Ta7Mo5 (Cmmm) by HSE06 → average DOS within approximately ±0.4 eV of the Fermi level 0.682 states/eV per atom
TaSn<sub>2</sub>S<sub>4</sub>Se<sub>2</sub> (P-3m1, #164), point defect Sn<sub>i</sub><sup>×</sup>, 36-atom host supercell by rVV10 → average DOS within approximately ±0.4 eV of the Fermi level 0.309 states/eV per atom
Sr<sub>4</sub>Cu<sub>4</sub>ScAl<sub>3</sub>N<sub>4</sub> (I4mm, #107) by r2SCAN+D3(BJ)-ATM+SOC → average DOS within approximately ±0.4 eV of the Fermi level 0.255 states/eV per atom
half-Heusler TiNiSb, point defect Sn<sub>Sb</sub>, substitution level 1/8 by LDA → average DOS within approximately ±0.4 eV of the Fermi level 1.270 states/eV per atom
Ni<sub>3</sub>CuAl<sub>4</sub> (Pmmm, #47), point defect Ge<sub>Al</sub> (next to 8 Ni), substitution level 1/16 by r2SCAN-L → average DOS within approximately ±0.4 eV of the Fermi level 0.332 states/eV per atom
B11 TiAg (P4/nmm, #129), point defect Ni<sub>Ag</sub>, doped with 25% nickel by r2SCAN+SOC → average DOS within approximately ±0.4 eV of the Fermi level 0.585 states/eV per atom
ZrTa2NbN4 (P-6m2), neutral N vacancy (next to 3 Nb and 3 Ta), 32-atom cell by r2SCAN+D3(BJ)-ATM → average DOS within approximately ±0.4 eV of the Fermi level 0.334 states/eV per atom
pyrochlore Y<sub>2</sub>Mo<sub>2</sub>O<sub>7</sub>, point defect Ca<sub>Y</sub>, substitution level 1/8 by PBEsol → average DOS within approximately ±0.4 eV of the Fermi level 0.320 states/eV per atom, degree of spin polarisation around E<sub>F</sub> 79.12 %, net magnetic moment of the simulation cell (spin only) 15 μB, max. atomic spin moment m<sub>s</sub> 1.205 μB
RuCo<sub>2</sub>Al<sub>3</sub> (P4/mmm, #123), point defect Pt<sub>Ru</sub>, substitution level 1/4 by mBEEF → average DOS within approximately ±0.4 eV of the Fermi level 0.345 states/eV per atom
Ir<sub>7</sub>Pt (Fm-3m, #225), point defect V<sub>Ir</sub><sup>×</sup> (next to 12 Ir), 32-atom host supercell by LDA → average DOS within approximately ±0.4 eV of the Fermi level 1.089 states/eV per atom
L12 ZrAl3 (Pm-3m), neutral Zr-on-Al antisite, 32-atom cell by r2SCAN → average DOS within approximately ±0.4 eV of the Fermi level 0.392 states/eV per atom
Si<sub>5</sub>C (P-4m2, #115), point defect S<sub>C</sub>, substitution level 1/8 by HISS → average DOS within approximately ±0.4 eV of the Fermi level 0.100 states/eV per atom